First-principles data

According to DFT-PBEsol, a (11-20) film of TiAgIn (about 9 Å thick, with Mg for the outermost Ag) has an electronic DOS in a window of about ±0.2 eV centered on the Fermi energy of 0.912 states/eV per atom, a degree of spin polarisation around EF of 2.22 % and a maximum atom-resolved spin moment of 0.690 μB.
At the mBEEF level, the (100) MnScSi surface (space group P4/nmm) (9.4 Å thick film) shows a magnetic moment per atom of 0.98 μB per atom.
According to DFT-HSE06, the (010) face of lithium azide (LiN₃) (space group C2/m) (8.2 Å thick film) has an ionization potential of 6.58 eV.
At the DFT-HSE06 level, the (101̄0) Bi₂ZnLa₆ surface (space group P6̄2m) (15.0 Å thick film) (remark: doubtful: it includes the strain energy of another functional's geometry) shows a surface energy per unit area of 0.72 J m⁻².
At the PBEsol+DMFT level, Y6CoBiSb (space group P-6) shows a long-time d-shell moment in the paramagnet (maximum over sites) of 0.238 μB, a largest instantaneous d-shell moment m_inst of 1.491 μB and a quasiparticle mass enhancement 1/Z of 1.068.
According to r²SCAN+D3(BJ), the (100) GaAu₂LaSi surface (space group P4/nmm) (10.8 Å thick film) has a workfunction of 4.09 eV.
According to DFT-r2SCAN, N_C in HfSrB₂C₂ (space group P3̄m1) (site fraction 1/8) has an electronic DOS in a window of about ±0.4 eV centered on the Fermi energy of 0.223 states/eV per atom.
According to DFT-PBEsol, the (110) Ni₂Co₅Fe₂Si surface (space group P4/mmm) (6.9 Å thick film) has a surface energy per unit area of 2.56 J m⁻².
According to r²SCAN+D3(BJ), the (001) ZrSc₂N₃ surface (space group Immm) (14.3 Å thick film) has a surface energy per unit area of 3.18 J m⁻².
According to DFT-PBEsol, Lu_Y in PtRhYSi₂ (space group Cmme) (site fraction 1/6) has an electronic DOS in a window of about ±0.4 eV centered on the Fermi energy of 0.358 states/eV per atom.
According to MACE-MPA-0 (machine-learned potential), TiZnBaSe₄ (space group P4/nbm) has a formation enthalpy of -1.27 eV atom⁻¹.
According to r²SCAN+D4, the (11-20) surface of Hg2Zn2S3Te (space group P3m1) (6.1 Å film) has a conduction band minimum below the vacuum level of 3.99 eV.